DFT results

Compound & Symmetry & System & Method & Magnetization M [μB per atom] & observed \\
\hline
Pb$_{2}$NbRuO$_{6}$ & P4/mmm & - & DFT-PBE & 0.11 & - \\
Cu2CoSnSe4 & Fmm2 & +3% uniaxial strain along [001], other dimensions held & DFT (LDA) & 0.00 & - \\
MnFePt$_{6}$ & P4/mmm & - & DFT-PBEsol & 1.08 & - \\
TiFeH$_{2}$ & Pmma & - & PW91 & 0.28 & - \\
CrSBr & - & isolated sheet & PBE+U & 1.00 & - \\
Cr$_{2}$SnO$_{6}$ & Aea2 & - & DFT-r2SCAN & 0.44 & - \\
KFe$_{2}$As$_{2}$ & I4/mmm & - & DFT-PBE & 0.34 & - \\
Fe$_{3}$CoPt$_{2}$ & P3m1 & - & DFT-PBEsol & 1.73 & - \\
LiSrTiH$_{6}$ & F-43m & uniaxially strained by -1% along [111] & AM05 & 0.11 & - \\
fcc Ni & - & magnetic moments reversed on every other (111) plane & DFT-PBE & 0.00 & Ni (fcc, Fm-3m): saturation moment per atom 0.604 μB \\
Mn$_{2}$PBr & Cm & uniaxially strained by -1% along [100] & DFT-PBE & 0.00 & - \\
ZrCoSb & F-43m & fixed ZrCoBi cell & TASK & 0.00 & - \\